crystal; symmetry; system; functional; remark; result
InP (space group F-43m) doped with 7.3×10²⁰ cm⁻³ Be occupying 3.7% of the In sublattice; -; periodically arranged neutral impurities, cell dimensions from r2SCAN+rVV10 for the undoped crystal, no spin-orbit interaction; r2SCAN; not checked against measurements; dopant scattering potential for holes (rms matrix element times cell volume, between states 0.62 Å⁻¹ apart and 0.28 eV from the band edge) 4 eV Å³
α-cristobalite SiO2(101) slab with single (Q3) silanols at a coverage of 4.9 nm⁻²; -; "C atom (in C8H14HfNO; bonded to 3 H and N; one of 2 alike) of the adsorbed product of the step O-Hf(C5H5)(NMe2)2* + MeOH → O-Hf(C5H5)(NMe2)(OMe)* + HNMe2 (earlier: HfCp(NMe2)3 binds at O-H and loses NMe2 as HNMe2), θ = 0.61 nm⁻²"; r²SCAN ΔSCF on r²SCAN+rVV10 geometries; "not checked against measurements; the product may have lower forms"; "core-level C 1s binding-energy shift (relative to C bonded to 3 H and N in gaseous HfCp(NMe2)3) 0.13 eV; initial-state part of the C 1s shift (relative to C bonded to 3 H and N in gaseous HfCp(NMe2)3) 0.66 eV; final-state (screening) part of the C 1s shift (relative to C bonded to 3 H and N in gaseous HfCp(NMe2)3) -0.53 eV"
amorphous InGaZnO4 (cooled at 3 K/ps); -; "O atom (bonded to 3 In; 3.37 Å from the defect) at interstitial H (charge +1; as a hydroxyl; nearest metals Ga at 2.5 Å, Ga at 2.6 Å, In at 2.6 Å, In at 2.7 Å and In at 2.7 Å)"; r2SCAN; "such values missed their lab check; a learned potential made the glass"; "quadrupole coupling C_Q of ¹⁷O 4.03 MHz; field-gradient asymmetry η 0.31"
gas-phase reaction Hf(N(CH3)2)4 + cyclo[NHSiH2NHSiH2] → Hf(cyclo[NSiH2NHSiH2])(N(CH3)2)3 + HN(CH3)2; -; "second reactant: a molecular model of a silazane ring of two Si; surface modeled: silicon nitride"; ωB97M-V//ωB97X-D3(BJ); -; "Eckart tunneling factor at the highest transition state (100 °C) 1; Eckart tunneling factor at the highest transition state (200 °C) 1; Eckart tunneling factor at the highest transition state (300 °C) 1; Eckart tunneling factor at the highest transition state (400 °C) 1"
HfO2 in the tetragonal P42/nmc structure with Y replacing 6.25% of the cations, charge-balanced by vacancies on 1.56% of the O sites; -; in-plane cell vectors of the polar phase's (111) plane scaled by -1% biaxial strain, own orientation of lowest energy, one special quasi-random Hf30Y2O63 cell; r²SCAN+rVV10; "not checked against measurements; the tetragonal cell is distorted, and is tetragonal only on average"; mean optical permittivity 4.69
AlH(N(CH3)2)2(ad) on the (110) face of RhAl ending in a mixed Al–Rh layer; -; -; optB88-vdW//rev-vdW-DF2; the same calculation in rev-vdW-DF2 missed its lab check; "adsorption energy (negative if bound) -3.35 eV; formation energy (against Al(s), CH4(g), NH3(g) and H2(g)) 0.03 eV"
(001) superlattice composed of the perovskites SrTiO3 and SrSnO3; -; 1 and 1 cation planes in turn, stress-free, space group P1, pseudocubic axes a ≤ b, single domain at 0 K and fixed strain; r²SCAN+rVV10 with PBEsol's Born charges and ε∞; "this method missed its lab check; functionals disagree on how polar it is; the cell is polar, so this may be a frozen ferroelectric's response; its symmetry isn't settled; omits the quantum motion that keeps real SrTiO3 non-polar"; "permittivity between fields of ±1 MV/cm (normal to the layers) 26.8; polarization induced by 1 MV/cm (normal to the layers, in the stiffer sense) 2.29 μC/cm²; energy density stored at 1 MV/cm (normal to the layers, in the stiffer sense) 1.12 J/cm³; polarization induced by 1 MV/cm (normal to the layers, in the softer sense) 2.29 μC/cm²; energy density stored at 1 MV/cm (normal to the layers, in the softer sense) 1.18 J/cm³"
the gas-phase dissociation GeMe2(NH2)2 → GeMe2(NH2) + NH2; -; -; PBE0-D3(BJ)//ωB97X-D3(BJ); not checked against measurements; bond dissociation energy at 0 K 3.59 eV
gaseous YCl3(OMe2); -; name: trichloro(dimethyl ether)yttrium; ωB97M-V//ωB97X-D3(BJ); -; change in the cation's energy on relaxing from the neutral's geometry -1.10 eV
non-crystalline Al2O3 layer over a non-crystalline In3GaZn2O8 underlayer; -; "In atom (bonded to 5 O at 2.06 to 2.27 Å; 3.3 Å from the defect's centre; 6.6 Å into the amorphous In3GaZn2O8 from the interface) at an O vacancy with added 2 H (charge +2; 6.0 Å into the amorphous In3GaZn2O8 from the interface) in a stack"; PBEsol ΔSCF on HSE06 geometries; "atoms' shifts narrowly missed their lab check; one small model of the interface; includes a wider rearrangement of the stack; the passivant doesn't stay bonded at the defect"; "core-level In 3d binding-energy shift (relative to the mean line inside the amorphous In3GaZn2O8 without the defect) 0.79 eV; initial-state part of the In 3d shift (relative to the mean line inside the amorphous In3GaZn2O8 without the defect) 0.88 eV; final-state (screening) part of the In 3d shift (relative to the mean line inside the amorphous In3GaZn2O8 without the defect) -0.09 eV"
elemental silicon (Si); Fd-3m, cubic; ordered alloy with In substituting for 1 of 16 Si atoms, electrically neutral F-43m cell of Si15In, shear loading along [11-2] on (111), fully relaxed apart from the imposed shear; r2SCAN; "not checked against measurements; earlier instabilities weren't tested"; "ideal shear strength (first peak of the true stress) 7.52 GPa; engineering shear strain at the peak stress 31.5 %; change in the ideal shear strength from the pure host's -20.4 %"
Co_4 on ML 1T-PtSe2; -; -; r²SCAN+rVV10; "this method missed its lab check; reactions weren't searched for, so a lower one may exist"; energy of a form that breaks surface bonds, relative to the lowest intact form -5.04 eV
interstitial H at the asymmetric 52.2° grain boundary (3 -4 0)/(2 -11 10) (Σ75) in fcc Cu; -; site ranked 48 of 151 from the most stable by a learned potential, 1.04 solute atoms per nm²; RPBE; not checked against measurements; segregation energy from its most stable site in bulk Cu (negative if bound) -0.06 eV
CN on Si-terminated t-WSi2(112); -; 1.24 nm² of surface per periodic cell; rev-vdW-DF2; "the surface itself rearranges; lies above a mixture of thinner and denser layers in rev-vdW-DF2"; "work function (6.4 per nm²) 6.79 eV; mean Bader charge per adsorbate (6.4 per nm²) -1.36 e; work function (8.0 per nm²) 7.46 eV; mean Bader charge per adsorbate (8.0 per nm²) -1.22 e"
aqueous half-reaction [Cu(C2H4NO2)2(H2O)] + e⁻ ⇌ [Cu(C2H4NO2)2]⁻ + H2O; -; ligand, in any protonation state: glycinate; PBE0-D3(BJ)/SMD//B3LYP-D4 with no outer waters and a literature proton hydration energy; "the same calculation in ωB97M-V/SMD missed its lab check; the method's mean absolute error on like measurements is 0.38 V"; standard reduction potential vs SHE -0.46 V
gaseous Bi(SiH3); -; name: (silyl)bismuth; binary-encounter-Bethe (BEB) theory on Hartree-Fock orbitals with an ωB97M-V threshold; not checked against measurements; "total electron-impact ionization cross section at 8 eV 0.138 Å²; total electron-impact ionization cross section at 10 eV 1.20 Å²; total electron-impact ionization cross section at 12 eV 2.48 Å²; total electron-impact ionization cross section at 15 eV 4.29 Å²; total electron-impact ionization cross section at 20 eV 6.73 Å²; total electron-impact ionization cross section at 30 eV 9.44 Å²"